Simulation summary

- clean TiN(100), inhibitor layer of (dimethylamino)dimethyl(octyl)silane (bound by SiMe2(nOct)(NMe2) → SiC12H28N* + ½ H2), 1.78 nm² of surface per supercell: RPBE//r2SCAN+rVV10 (remark: r2SCAN+rVV10 missed its lab check on layers' densities and losses; this layer may not form) saturation packing density, limited by available sites or by a loss of over 0.5 eV in energy gain relative to the first molecule 1.7 molecules per nm²